{"formula": "CoCl adsorbed on Si-terminated CoSi2(111) precovered with 5.4 CH3 per nm²", "case": "1.12 nm² cell", "xc": "rev-vdW-DF2", "remark": "the surface itself rearranges", "minimum adsorbate–surface Co–Si distance [Å]": 2.20, "shortest Co-Co bond length at the adsorbate/surface interface [Å]": 2.50, "minimum adsorbate–surface Cl–Si distance [Å]": 2.28, "d_Co–Cl of the adsorbed species [Å]": 2.36}